1. RbMg4P2Sb (space group P4/mmm): MVS electron effective mass 0.38 mₑ
2. Mg4AlNbO8 (space group F-43m): r²SCAN (remark: doubtful) electron effective mass 2.85 mₑ
3. PtCuPS2 (space group Cmc2_1): HSE (remark: doubtful) electron effective mass 0.34 mₑ
4. CsPdO6Cl (space group P312): r²SCAN (remark: doubtful: two programs disagree under PBEsol) electron effective mass 2.46 mₑ
5. AlGa3Te6 (space group P1): LMBJ (remark: doubtful) electron effective mass 0.32 mₑ
6. GaAl2N3 (space group I-4m2), -2% biaxial strain in the (001) plane: DFT-LDA electron effective mass 0.38 mₑ
7. RbCuAg2TeSe (space group Cm): GGA-PBEsol electron effective mass 0.45 mₑ
8. La3MoO6 (space group R-3): HSE (remark: not the ground state) electron effective mass 1.72 mₑ
9. BaVBiO6 (space group P312): MS1 electron effective mass 0.53 mₑ
10. CaNbNO2 (space group P4mm): SCAN+rVV10 (remark: doubtful) electron effective mass 0.65 mₑ
11. LiCuHgSnS4 (space group I-4): AM05 electron effective mass 0.12 mₑ
12. Ag2SiS3 (space group C2/c): GGA-PBEsol electron effective mass 0.19 mₑ
13. MgZnCd2S2Se2 (space group Pm): DFT-LDA electron effective mass 0.11 mₑ
14. SnGeSSe (space group R3m): WC+SOC (remark: doubtful: the gap is so narrow that the bands may be inverted) electron effective mass 0.20 mₑ
15. In3AlS6 (space group Cm): DFT-LDA (remark: doubtful) electron effective mass 0.55 mₑ
16. Ga7N3SbAs3 (space group R3): GGA-PBEsol (remark: doubtful: the gap is so narrow that the bands may be inverted) electron effective mass 0.03 mₑ
17. Cs2Hg3Ti2S8 (space group P-1): r2SCAN+rVV10 electron effective mass 1.72 mₑ
18. CsAg2RhCl6 (space group R-3): vdW-DF3-opt2 electron effective mass 2.44 mₑ
19. NbSbO5 (space group P4/n): r2SCAN+rVV10 electron effective mass 0.56 mₑ
20. SnPt2S2Se4 (space group C2): mTASK (remark: doubtful) electron effective mass 0.74 mₑ
21. Pb2SnGeAs4 (space group I-4): HSE (remark: doubtful: the gap is so narrow that the bands may be inverted) electron effective mass 0.26 mₑ
22. Mg6CdO7 (space group I4/mmm): DFT-LDA electron effective mass 0.41 mₑ
23. SrCa2O3 (space group P-3m1): SOGGA11 electron effective mass 0.58 mₑ
24. NaLi3Sr2Se4 (space group Cm): r2SCAN+rVV10 (remark: doubtful) electron effective mass 0.63 mₑ
25. Li3TaTe4 (space group P-43m): GGA-PBEsol electron effective mass 1.23 mₑ
26. Cd3Zn2S4Te (space group R3m): vdW-DF-cx electron effective mass 0.12 mₑ
27. KLi2SbSe3S (space group Cm): GGA-PBEsol electron effective mass 0.52 mₑ
28. PbGaAlO4 (space group P4/nbm): revTPSS (remark: doubtful) electron effective mass 0.70 mₑ
29. InAl4P5 (space group I-4): r²SCAN (remark: doubtful) electron effective mass 0.33 mₑ
30. Li2BiAsO6 (space group C2): HSE electron effective mass 0.51 mₑ
31. Ag2AlGaSe2Te2 (space group C2): GGA-PBEsol electron effective mass 0.08 mₑ
32. ScInW2O8 (space group P-3m1): MGGAC (remark: doubtful) electron effective mass 1.30 mₑ